Computed values

Calculations on ordered In$_{0.75}$Ga$_{0.25}$Te$_{0.25}$Se$_{0.75}$ (space group Pm, #6) with GGA-PBEsol (remark: doubtful: it relaxed to a cell whose proportions differ from the given one's by over 8%) yield an energy of formation of -0.39 eV/atom. Calculations on intermetallic NiAuSn (space group I4/mmm, #139) (+1.5% uniaxial strain along [100], other dimensions held) with GGA-PBEsol yield a lowest optical phonon at the zone centre (negative if imaginary) of 53.30 cm⁻¹. Calculations on Y$_{2}$OsAgC (yttrium osmium silver carbide) (space group P4/mmm, #123) with MACE-MPA-0 (machine-learned potential) yield a lowest optical phonon at the zone centre (negative if imaginary) of 67.00 cm⁻¹. With r²SCAN, we obtain for intermetallic Zr$_{5}$NbAu$_{2}$ (space group P$\bar{4}$m2, #115) a volume of 20.3 Å³/atom. With AM05, we obtain for Rb$_{2}$Li$_{2}$ThO$_{4}$ (rubidium lithium thorium oxide) (space group C2/m, #12) (+2.25% biaxial strain in the (010) plane, other dimensions held) a calculated smallest direct gap of 3.462 eV. With PET-OMat-S (machine-learned potential), we obtain for BaFeRuO6 (space group P312) a shear modulus (Hill average) of 25.07 GPa, a Young's modulus (Hill average) of 67.99 GPa, a highest zone-centre vibration of the computed cell of 661.4 cm⁻¹, an energy of mixing from BaRu2O6 and BaFe2O6 in the P-31m structure of -65.63 meV/atom, a Poisson's ratio (Hill average) of 0.356 and a longitudinal speed of sound in a polycrystal of 4.864 km/s. With LDA (VWN), we obtain for ordered AgBr$_{0.5}$Cl$_{0.5}$ (space group Cmmm, #65) (on the lattice of Na2BrCl) a calculated band gap of 1.05 eV. Calculations on intermetallic YZr$_{3}$ (space group P4/mmm, #123) with GGA-PBEsol (remark: doubtful) yield a resistivity from phonons at 300 K (in the basal plane) of 79.69 μΩ cm, a resistivity from phonons at 300 K (along c) of 76.50 μΩ cm, an electron-phonon coupling constant λ of 1.294 and an electrons' mean free path at 300 K of 1.479 nm. With HSE06, we obtain for SrMgRh2N2 (space group P4/mmm) an energy of formation of -0.25 eV/atom. Calculations on intermetallic AuNi (space group Pm$\bar{3}$m, #221) with OFR2 yield an energy of formation of 0.12 eV/atom. With MS0, we obtain for TaGeSi (space group Cmmm, #65) a volume of 15.2 Å³/atom. Calculations on ZrCs$_{2}$Br$_{5}$I (space group I4mm, #107) (+0.8% biaxial strain in the (100) plane) with GGA-PBEsol yield an energy relative to the unstrained cell of 0.306 meV/atom and a mean in-plane stress, positive in tension of 0.164 GPa. Calculations on KPN2 (space group Fd-3m) with r²SCAN yield a bulk modulus of 187 GPa. With HSE06, we obtain for ZnAgCuSiSTe$_{3}$ (space group P1, #1) an energy of formation of -0.34 eV/atom. With LAK, we obtain for ordered Sc$_{2}$S$_{0.5}$Se$_{0.5}$Te$_{2}$ (space group Pm, #6) (remark: doubtful: it includes the strain energy of another functional's geometry) an energy of formation of -1.43 eV/atom. With DD-RSH-CAM, we obtain for Zr3S2Se4 (space group R3) a calculated band gap of 1.29 eV. Calculations on ordered In$_{0.75}$Ga$_{0.25}$Se$_{0.75}$S$_{0.25}$ (space group R3m, #160) (+4.5% shear strain between [1-100] and [0001]) with optB86b-vdW yield a calculated smallest direct gap of 0.310 eV. With r²SCAN, we obtain for AgLiZnTe$_{2}$ (silver lithium zinc telluride) (space group P3m1, #156) a hole mass (harmonic mean over directions) of 0.336 m_e. Calculations on intermetallic IrCuAl$_{2}$ (space group Cmme, #67) with LDA (remark: doubtful: it includes the strain energy of another functional's geometry) yield an energy of formation of -0.67 eV/atom. Calculations on RbSr2Ca3 (space group P4/mmm) with GGA-PBEsol yield a lowest optical phonon at the zone centre (negative if imaginary) of 33.41 cm⁻¹, a resistivity from phonons at 300 K (in the basal plane) of 18.64 μΩ cm, a resistivity from phonons at 300 K (along c) of 34.13 μΩ cm, an electron-phonon coupling constant λ of 0.125 and an electrons' mean free path at 300 K of 14.11 nm. Calculations on V$_{2}$RhC (vanadium rhodium carbide) (space group R$\bar{3}$m, #166) with HSE06 (remark: doubtful: it includes the strain energy of another functional's geometry) yield an energy of formation of -0.61 eV/atom. With mBEEF, we obtain for TaCo2Al (space group Fm-3m) a net moment of 0.50 μB/atom. As measured, TaCo2Al (Fm-3m) has a saturation moment per atom of 0.375 μB (L2_1). Calculations on C40 chromium disilicide (space group P6$_{2}$22, #180) with r²SCAN yield a lowest optical phonon at the zone centre (negative if imaginary) of 209.4 cm⁻¹. Calculations on intermetallic Nb$_{5}$Ru$_{3}$ (space group P4/mmm, #123) with GGA-PBEsol yield a density of states within about 0.2 eV of the Fermi level of 1.176 states/eV per atom. With GGA-PBEsol, we obtain for KBa$_{2}$ReO$_{6}$ (potassium barium rhenium oxide) (space group Fm$\bar{3}$m, #225) an energy of formation of -2.25 eV/atom. Calculations on Mg3BAsO3 (space group P63/mmc) with PET-OMAD-S+D3(BJ) (machine-learned potential) yield an elastic constant C11 of -15.67 GPa, an elastic constant C12 of 273.3 GPa, an elastic constant C13 of 34.41 GPa, an elastic constant C33 of 149.9 GPa and an elastic constant C44 of 70.09 GPa. With LDA, we obtain for MoW (space group Amm2) (remark: doubtful) a density of states within about 0.2 eV of the Fermi level of 0.525 states/eV per atom. Calculations on Zn2As2O7 (space group C2/m) (at 15 GPa) with HSE06 yield a calculated smallest direct gap of 5.256 eV. Calculations on HfZrAu2 (space group P4mm) with HSE06 yield an elastic constant C13 of 112.8 GPa, an elastic constant C33 of 212.1 GPa, an elastic constant C44 of 85.58 GPa, a Poisson's ratio (Hill average) of 0.295, a longitudinal speed of sound in a polycrystal of 4.094 km/s and a transverse speed of sound in a polycrystal of 2.206 km/s. With optB88-vdW, we obtain for phenacite-type trigermanium tetranitride a volume of 12.8 Å³/atom. Calculations on PbBaC$_{4}$N$_{4}$S$_{4}$ (space group C2, #5) with GGA-PBEsol yield a mean electronic relative permittivity of 4.467 and a long-wavelength refractive index (mean over directions) of 2.114. Calculations on ordered Mg$_{2}$Ge$_{0.5}$Si$_{0.5}$O$_{4}$ (space group P3m1, #156) with WC (remark: doubtful: it includes the strain energy of another functional's geometry) yield an energy of formation of -2.56 eV/atom.